Simulation summary

Q: What does r2SCAN molecular dynamics give for the recoil ejection of OH from the surface of α-quartz SiO2(0001) with 9.7 geminal silanols per nm² (one run with OH recoiling as a unit at an initial 8.136 eV along the outward normal, bound to the surface by 1 O–Si bond, its O starting 0.01 Å below the uppermost atom, 1.44 nm² supercell at 0 K)?
A: The OH height at 5.76 fs relative to its initial position is 0.54 Å, the OH height at 12.32 fs relative to its initial position is 1.06 Å, the OH height at 20.32 fs relative to its initial position is 1.57 Å, the OH height at 29.32 fs relative to its initial position is 2.02 Å, the OH height at 42.82 fs relative to its initial position is 2.54 Å and the OH height at 57.82 fs relative to its initial position is 3.02 Å.

Task: estimate the r2SCAN molecular dynamics result for the recoil ejection of OH from the surface of hydroxylated monoclinic HfO2(001), with 7.6 bridging OH per nm² (kick along the outward normal to the group OH as a whole, which has 2 O-Hf bonds to the surface and whose O lies 0.51 Å below the highest atom, 1.06 nm² cell at 0 K, one trajectory after a recoil of 7.952 eV).
Answer: OH height at 56.94 fs relative to its initial position 3.53 Å